{"formula": "Ti₂PbC", "sg": "P6₃/mmc, #194", "xc": "r2SCAN, intrinsic part, bands filled at 300 K", "r2SCAN spin Hall conductivity with spin polarization parallel to the spin current [ħ/e S/cm]": 123, "spin Hall conductivity (r2SCAN) [ħ/e S/cm]": -149}